r²SCAN predicts that an O atom (bonded to 1 In, 1 Ga and 1 Zn; 2.57 Å from the defect) at interstitial H (charge -1; as a hydroxyl; nearest metals Zn at 2.5 Å, In at 2.7 Å, In at 2.7 Å, Zn at 3.1 Å and In at 3.3 Å) in low-density non-crystalline InGaZnO4 (mass density 5.24 g/cm³) (remark: such values missed their lab check; a learned potential made the glass; it may ionize in a larger cell; metals trap two of the electrons, and in HSE06 such forms are almost never as stable as charge +1; includes a lasting rearrangement of the glass) has an electric quadrupole coupling constant C_Q of the O-17 nucleus of 4.05 MHz and a ηQ of 0.39.